First-principles data

## chalcopyrite zinc silicon arsenide (I-42d, tetragonal)
r2SCAN with spin–orbit coupling results
intrinsic S_aa(900 K): -155 μV/K
Seebeck tensor component S_cc at 900 K without doping: -82 μV/K